| compound | case | functional | remark | result |
|---|---|---|---|---|
| CO/a-SiO<sub>2</sub> (4.1 F nm⁻²) | non-dissociative adsorption, θ = 0.69 nm⁻² | r²SCAN+rVV10 | one small patch, and a learned potential made the glass; the surface is metastable, as it has a lower form | slab deformation energy 0.00 eV; adsorbate contribution to the deformation energy 0.00 eV; interaction energy of the deformed adsorbate and surface -0.20 eV; non-local dispersion part of the adsorption energy -0.16 eV; change in zero-point energy upon adsorption 0.02 eV; maximum harmonic frequency of the adsorbate 2187 cm-1 |
| MeOH adsorbed on hydroxylated monoclinic HfO2(-111), with 2.3 terminal OH and 2.3 bridging OH per nm² | non-dissociative adsorption, θ = 0.76 nm⁻² | r²SCAN+rVV10 | - | slab deformation energy 0.28 eV; adsorbate contribution to the deformation energy 0.07 eV; interaction energy of the deformed adsorbate and surface -1.80 eV; non-local dispersion part of the adsorption energy -0.23 eV; change in zero-point energy upon adsorption 0.07 eV; maximum harmonic frequency of the adsorbate 3123 cm-1 |
| N<sub>2</sub>H<sub>4</sub>/C54-TiSi<sub>2</sub>(001) adsorption system with a bare substrate | non-dissociative adsorption, θ = 0.64 nm⁻² | r²SCAN+rVV10 | the thin slab distorts; the surface is metastable, as it has a lower form | slab deformation energy 0.06 eV; adsorbate contribution to the deformation energy 0.12 eV; interaction energy of the deformed adsorbate and surface -1.67 eV; non-local dispersion part of the adsorption energy -0.20 eV; change in zero-point energy upon adsorption 0.06 eV; maximum harmonic frequency of the adsorbate 3502 cm-1 |
| HfI<sub>4</sub> adsorption complex on fully NH-terminated TiN(111), the NH sitting in the following N layer positions | non-dissociative adsorption, θ = 1.08 nm⁻² | r²SCAN+rVV10 | an idealized termination | slab deformation energy 1.48 eV; adsorbate contribution to the deformation energy 4.40 eV; interaction energy of the deformed adsorbate and surface -7.79 eV; non-local dispersion part of the adsorption energy -0.96 eV; change in zero-point energy upon adsorption 0.01 eV; maximum harmonic frequency of the adsorbate 143 cm-1 |
| CH<sub>4</sub>/chlorinated rutile-TiO<sub>2</sub>(110) (Cl_t 2.6 nm⁻², Cl_br 2.6 nm⁻²) | non-dissociative adsorption, θ = 0.87 nm⁻² | r²SCAN+rVV10 | - | slab deformation energy 0.02 eV; adsorbate contribution to the deformation energy 0.01 eV; interaction energy of the deformed adsorbate and surface -0.35 eV; non-local dispersion part of the adsorption energy -0.18 eV; change in zero-point energy upon adsorption 0.04 eV; maximum harmonic frequency of the adsorbate 3153 cm-1 |
| benzotriazole adsorbed on bare NiSi(010), in the setting Pnma, whose b is the shortest axis | non-dissociative adsorption, θ = 0.89 nm⁻² | r²SCAN+rVV10 | the thin slab distorts; the surface is metastable, as it has a lower form | slab deformation energy 0.38 eV; adsorbate contribution to the deformation energy 1.36 eV; interaction energy of the deformed adsorbate and surface -3.81 eV; non-local dispersion part of the adsorption energy -0.57 eV |
| adsorption system of N<sub>2</sub> on hydroxylated Al<sub>2</sub>O<sub>3</sub>(0001) (α phase), 15.3 bridging OH nm^-2 | non-dissociative adsorption, θ = 0.73 nm⁻² | r²SCAN+rVV10 | - | slab deformation energy 0.00 eV; adsorbate contribution to the deformation energy 0.00 eV; interaction energy of the deformed adsorbate and surface -0.15 eV; non-local dispersion part of the adsorption energy -0.09 eV; change in zero-point energy upon adsorption 0.01 eV; maximum harmonic frequency of the adsorbate 2429 cm-1 |
| BMe3 adsorbed on bare Cu(111) | non-dissociative adsorption, θ = 1.14 nm⁻² | r²SCAN+rVV10 | - | slab deformation energy 0.00 eV; adsorbate contribution to the deformation energy 0.03 eV; interaction energy of the deformed adsorbate and surface -0.52 eV; non-local dispersion part of the adsorption energy -0.36 eV |
| Hf(NEtMe)4 adsorbed on fluorinated monoclinic ZrO2(-111), with 18.0 F per nm² | non-dissociative adsorption, θ = 0.75 nm⁻² | r²SCAN+rVV10 | partly dissociated, with a bond stretched by over 18%; the surface is metastable, as it has a lower form; a bond of the surface opens | slab deformation energy 2.43 eV; adsorbate contribution to the deformation energy 2.10 eV; interaction energy of the deformed adsorbate and surface -6.10 eV; non-local dispersion part of the adsorption energy -0.80 eV |
| PH<sub>3</sub> on F- and NH-terminated β-Si<sub>3</sub>N<sub>4</sub>(0001) (6.0 and 6.0 per nm², respectively) | non-dissociative adsorption, θ = 0.67 nm⁻² | r²SCAN+rVV10 | - | slab deformation energy 0.02 eV; adsorbate contribution to the deformation energy 0.01 eV; interaction energy of the deformed adsorbate and surface -0.34 eV; non-local dispersion part of the adsorption energy -0.15 eV; change in zero-point energy upon adsorption 0.04 eV; maximum harmonic frequency of the adsorbate 2417 cm-1 |
| AlMe2(OiPr) adsorbed on Si(100)-(2×1), with one OH and one H on each dimer, and every OH on the same side of the row | non-dissociative adsorption, θ = 0.85 nm⁻² | r²SCAN+rVV10 | - | slab deformation energy 0.25 eV; adsorbate contribution to the deformation energy 0.41 eV; interaction energy of the deformed adsorbate and surface -2.37 eV; non-local dispersion part of the adsorption energy -0.44 eV |
| MeOH adsorbed on a free monolayer of WSe2 | coverage 0.66 per nm², intact | r²SCAN+rVV10 | - | slab deformation energy 0.00 eV; adsorbate contribution to the deformation energy 0.00 eV; interaction energy of the deformed adsorbate and surface -0.23 eV; non-local dispersion part of the adsorption energy -0.14 eV; change in zero-point energy upon adsorption 0.02 eV; maximum harmonic frequency of the adsorbate 3808 cm-1 |
| acetylacetone (enol) adsorbed on bare bixbyite In2O3(111) | non-dissociative adsorption, θ = 0.56 nm⁻² | r²SCAN+rVV10 | at best metastable, as a reacted form is lower in r2SCAN+rVV10 | slab deformation energy 1.08 eV; adsorbate contribution to the deformation energy 2.31 eV; interaction energy of the deformed adsorbate and surface -5.22 eV; non-local dispersion part of the adsorption energy -0.54 eV |
| C2H6 adsorbed on bare Ru(0001) | coverage 0.99 per nm², intact | r²SCAN+rVV10 | - | slab deformation energy 0.01 eV; adsorbate contribution to the deformation energy 0.03 eV; interaction energy of the deformed adsorbate and surface -0.42 eV; non-local dispersion part of the adsorption energy -0.26 eV |
| NiCp2 adsorbed on bare cubic TaN(100), distorted | non-dissociative adsorption, θ = 0.65 nm⁻² | r²SCAN+rVV10 | partly dissociated, with a bond stretched by over 18%; the thin slab distorts; the surface is metastable, as it has a lower form | slab deformation energy 0.81 eV; adsorbate contribution to the deformation energy 3.73 eV; interaction energy of the deformed adsorbate and surface -7.41 eV; non-local dispersion part of the adsorption energy -1.03 eV |
| tBuCOOH adsorbed on Mo(110), with half a layer of O in threefold hollows (2×1) | non-dissociative adsorption, θ = 0.89 nm⁻² | r²SCAN+rVV10 | - | slab deformation energy 0.15 eV; adsorbate contribution to the deformation energy 0.35 eV; interaction energy of the deformed adsorbate and surface -2.13 eV; non-local dispersion part of the adsorption energy -0.51 eV |